Computed values

NaLiAl2Se4 (space group C2221)
functional: PET-OMat-S (machine-learned potential)
formation energy: -1.04 eV/atom

trigonal As2 Ga2 In1 N1 (space group P3m1)
functional: DFT-PBE
formation energy: 0.06 eV/atom

cubic Cr2 Cs1 O6 (space group Fd3̄m)
functional: DFT (LDA)
remark: doubtful: it includes the strain energy of another functional's geometry
formation energy: -2.12 eV/atom

rhombohedral ordered Hf₀.₅Ti₀.₅VSi₂ (space group R3m)
functional: MACE-MPA-0 (machine-learned potential)
formation energy: -0.36 eV/atom

trigonal Mo1 S1 Se1 (space group P3̄m1)
functional: r2SCAN+rVV10
remark: doubtful: it includes the strain energy of another functional's geometry
formation energy: -0.89 eV/atom

trigonal Pt1 Se6 Sn1 V1 (space group P3m1)
functional: rev-vdW-DF2
formation energy: -0.42 eV/atom

TiNb3Ru6Al2 (space group P-3m1)
functional: DFT (r2SCAN)
formation energy: -0.69 eV/atom

orthorhombic Al3 Cu1 Ni1 Ru1 (space group Cmcm)
functional: DFT (r2SCAN)
formation energy: -0.38 eV/atom

TiCuRu2 (space group R3m)
functional: PET-OMat-S (machine-learned potential)
formation energy: 0.13 eV/atom

monoclinic C7 Hf2 Ta4 W1 (space group Cm)
functional: PET-MAD-S 1.6 (machine-learned potential)
formation energy: -0.74 eV/atom

monoclinic ordered Sn₀.₅Si₀.₅O₂ (space group P2₁)
functional: SCAN
remark: doubtful: it includes the strain energy of another functional's geometry
formation energy: -2.24 eV/atom

orthorhombic ordered Sn₀.₅Ge₀.₅C₇ (space group Imm2)
functional: DFT-PBE
formation energy: 0.99 eV/atom

trigonal Cu1 Ga1 O2 (space group P3m1)
functional: DFT-PBE
formation energy: -1.04 eV/atom

orthorhombic Ag1 Ir1 W2 (space group Pmm2)
functional: DFT-PBE
formation energy: 0.24 eV/atom

orthorhombic Nd6 Ni2 Sn1 (space group Immm)
functional: DFT-PBE
formation energy: -0.32 eV/atom

YSc2InN4 (space group P4/mmm)
functional: DFT-PBE
formation energy: -1.24 eV/atom